Task: estimate the rev-vdW-DF2 result for the band of the O-C stretch of CH3 bonded to O (mixed with the bend of OH bonded to Si; skeletal bend at Si bonded to C and three O; 2 modes per cell) at the reacting site after the step O-H* + Si(nPr)(OMe)3 → O-Si(nPr)(OMe)2* + MeOH on amorphous SiO2 with 4.1 OH/nm² (in-plane cell area of 1.5 nm²) (remark: one small patch, and a learned potential made the glass; the product may have lower forms).
Answer: average length of the stretching bonds 1.444 Å